Simulation summary

1. W(110), with half a layer of O in threefold hollows (2×1), reaction Hf(NMe2)4 → Hf(NMe2)3* + NMe2* (Hf(NMe2)4 = tetrakis(dimethylamido)hafnium) at a full inhibitor layer of aniline (bound by aniline → C6H6N* + ½ H2; 3.5 per nm²), 1.70 nm² cell, gas at 10 Pa: transition-state theory on rev-vdW-DF2//r2SCAN+rVV10 (remark: not checked against measurements; from a constrained structure, not a true saddle; the inhibitors move aside, over an unknown barrier; with estimated vibrations) log10 of the rate constant of the reaction from the adsorbed state in s⁻¹ (250 °C) -16.8
2. clean TiN (100) facet, reaction Y(MeCp)3 → Y(MeCp)2* + MeCp* (Y(MeCp)3 = tris(methylcyclopentadienyl)yttrium) at a full inhibitor layer of aniline (bound by aniline → C6H6N* + ½ H2; 4.5 per nm²), less one molecule per cell,, cell footprint 1.78 nm², gas pressure set to 10 Pa: transition-state theory on rev-vdW-DF2//r2SCAN+rVV10 (remark: not checked against measurements; a surface atom is drawn up, over an unknown barrier; from a constrained structure, not a true saddle; with estimated vibrations) log10 of the rate constant of the reaction from the adsorbed state in s⁻¹ (250 °C) -57.6
3. clean Mo(110), reaction [C4H9S]* + ZnEt2 → Et* + [C4H9S]ZnEt* (ZnEt2 = diethylzinc) at a full inhibitor layer of butanethiol (bound by BuSH → C4H9S* + ½ H2; 5.9 per nm²), less one molecule per cell,, cell footprint 1.54 nm², gas pressure set to 10 Pa: transition-state theory on optB88-vdW//r2SCAN+rVV10 (remark: not checked against measurements; from a constrained structure, not a true saddle; the top may be a constrained point on the way into the layer; with estimated vibrations) log10 of the rate constant of the reaction from the adsorbed state in s⁻¹ (250 °C) 7.6
4. clean Cu(111), reaction Si(NCO)4 → Si(NCO)3* + NCO* at a full inhibitor layer of aniline (bound by aniline → C6H6N* + ½ H2; 5.4 per nm²), less one molecule per cell,, cell footprint 1.48 nm², gas pressure set to 10 Pa: transition-state theory on optB88-vdW//r2SCAN+rVV10 (remark: not checked against measurements; a higher saddle may lie on the way; a surface atom is drawn up, over an unknown barrier; an unconfirmed saddle; with estimated vibrations) log10 of the rate constant of the reaction from the adsorbed state in s⁻¹ (250 °C) -12.9
5. amorphous Si3N4, surface groups: 4.3 NH2/nm² + 4.3 NH/nm², reaction Mo(C6H6)2 → Mo(C6H6)* + C6H6 at a full inhibitor layer of acetylacetone (enol) (bound by Hacac + NH2* → C5H7O2* + NH3; 3.4 per nm²), less one molecule per cell,, cell footprint 1.16 nm², gas pressure set to 10 Pa: transition-state theory on rev-vdW-DF2//r2SCAN+rVV10 (remark: not checked against measurements; an unconfirmed saddle; an upper limit; its edge-sharing tetrahedra may be unusually reactive; one patch of a glass that a learned potential made; the slab has a lower form; with estimated vibrations) log10 of the rate constant of the reaction from the adsorbed state in s⁻¹ (250 °C) -10.4
6. H-terminated Si0.5Ge0.5(100)-(2×1) (one H per dimer atom), reaction Si-H* + B2H6 → Si-B2H5* + H2, cell footprint 1.22 nm², gas pressure set to 10 Pa: transition-state theory on optB88-vdW//r2SCAN+rVV10 (remark: r2SCAN+rVV10 missed its lab check on sticking probabilities; an approximate top, which may be no true saddle; one random arrangement of the alloy; with estimated vibrations) log10 of the rate constant of the reaction from the adsorbed state in s⁻¹ (250 °C) -4.3
7. a-WO3 with 4.1 OH/nm² (W native oxide model), reaction Si(nPr)(OMe)3 → Si(nPr)(OMe)2* + OMe* (Si(nPr)(OMe)3 = trimethoxy(propyl)silane), cell footprint 1.46 nm², gas pressure set to 10 Pa: transition-state theory on HSE06-D3(BJ)//r2SCAN+rVV10 (remark: r2SCAN+rVV10 missed its lab check on sticking probabilities; a higher saddle may lie on the way; an unconfirmed saddle; from a constrained structure, not a true saddle; one patch of a glass that a learned potential made; with estimated vibrations) log10 of the rate constant of the reaction from the adsorbed state in s⁻¹ (250 °C) 1.3
8. amorphous Al2O3 surface with an OH density of 7.2 nm⁻², reaction Mo(CO)6 → Mo(CO)5* + CO at a full inhibitor layer of octylphosphonic acid (bound by OctPO3H2 → OctPO3H2*; 4.5 per nm²), less one molecule per cell,, cell footprint 1.11 nm², gas pressure set to 10 Pa: transition-state theory on ωB97M-V//r2SCAN+rVV10 (remark: not checked against measurements; a higher saddle may lie on the way; an unconfirmed saddle; one patch of a glass that a learned potential made; the reference layer relaxed to a lower form; the slab has a lower form; with estimated vibrations) log10 of the rate constant of the reaction from the adsorbed state in s⁻¹ (250 °C) -8.8
9. amorphous HfO2 surface with an OH density of 6.7 nm⁻², reaction O-[C3H9Si]* + LaCp3 → O-La(C5H5)2* + [C3H9Si]C5H5 (LaCp3 = tris(cyclopentadienyl)lanthanum) at a full inhibitor layer of (dimethylamino)trimethylsilane (bound by SiMe3(NMe2) + H* → SiC3H9* + C2H7N; 2.5 per nm²), cell footprint 1.19 nm², gas pressure set to 10 Pa: transition-state theory on HSE06-D3(BJ)//r2SCAN+rVV10 (remark: not checked against measurements; one patch of a glass that a learned potential made; with estimated vibrations) log10 of the rate constant of the reaction from the adsorbed state in s⁻¹ (250 °C) -19.8
10. amorphous MoO3 with 4.1 OH/nm² (model of the native oxide on Mo), reaction O-[C4H12NSi]* + MoCl5 → O-MoCl4* + [C4H12NSi]Cl at a full inhibitor layer of bis(dimethylamino)dimethylsilane (bound by SiMe2(NMe2)2 + H* → SiC4H12N* + C2H7N; 2.0 per nm²), cell footprint 1.46 nm², gas pressure set to 10 Pa: transition-state theory on rev-vdW-DF2//r2SCAN+rVV10 (remark: not checked against measurements; a structure isn't fully relaxed; one patch of a glass that a learned potential made; with estimated vibrations) log10 of the rate constant of the reaction from the adsorbed state in s⁻¹ (400 °C) 6.5
11. SiOCH model surface of methylated a-SiO2 (2.8 Si-CH3/nm², 1.4 OH/nm²), reaction O-H* + Si(OH)(OtBu)3 → O-Si(OH)(OtBu)2* + tBuOH (Si(OH)(OtBu)3 = tris(tert-butoxy)(hydroxy)silane) at a full inhibitor layer of (dimethylamino)trimethylsilane (bound by SiMe3(NMe2) + H* → SiC3H9* + C2H7N; 0.7 per nm²), cell footprint 1.45 nm², gas pressure set to 10 Pa: transition-state theory on HSE06-D3(BJ)//r2SCAN+rVV10 (remark: not checked against measurements; one patch of a glass that a learned potential made; the slab may have a lower form; with estimated vibrations) log10 of the rate constant of the reaction from the adsorbed state in s⁻¹ (250 °C) -8.0
12. clean Ru(0001), reaction C5H7N2* + H2O → IMe + OH* at a full inhibitor layer of 1,3-dimethylimidazol-2-ylidene (bound by IMe → C5H7N2* + ½ H2; 3.8 per nm²), cell footprint 1.57 nm², gas pressure set to 10 Pa: transition-state theory on rev-vdW-DF2//r2SCAN+rVV10 (remark: r2SCAN+rVV10 missed its lab check on layers' densities and losses; may be too slow, as its settled product isn't used; with estimated vibrations) log10 of the rate constant of the reaction from the adsorbed state in s⁻¹ (250 °C) -0.3
13. w-CoO(0001) with a bridging OH density of 5.7 × 10¹⁴ cm⁻² (Co native oxide model), reaction Ru(tmm)(CO)3 → C7H5O3Ru* + H* (by C-H scission; Ru(tmm)(CO)3 = tricarbonyl(trimethylenemethane)ruthenium) at a full inhibitor layer of butanethiol (bound by BuSH + OH* → C4H9S* + H2O; 5.7 per nm²), cell footprint 1.40 nm², gas pressure set to 10 Pa: transition-state theory on optB88-vdW//r2SCAN+rVV10 (remark: not checked against measurements; a structure isn't fully relaxed; from a constrained structure, not a true saddle; this method nearly closes the oxide's gap; with estimated vibrations) log10 of the rate constant of the reaction from the adsorbed state in s⁻¹ (250 °C) -49.2
14. hydroxylated rutile SnO2(110), with 4.7 terminal OH and 4.7 bridging OH per nm², reaction O-[C3H9Si]* + MoCl5 → O-MoCl4* + [C3H9Si]Cl at a full inhibitor layer of (dimethylamino)trimethylsilane (bound by SiMe3(NMe2) + H* → SiC3H9* + C2H7N; 2.3 per nm²), less one molecule per cell,, cell footprint 1.29 nm², gas pressure set to 10 Pa: transition-state theory on optB88-vdW//r2SCAN+rVV10 (remark: not checked against measurements; a higher saddle may lie on the way; an unconfirmed saddle; sensitive to the slab's thickness; with estimated vibrations) log10 of the rate constant of the reaction from the adsorbed state in s⁻¹ (400 °C) -15.0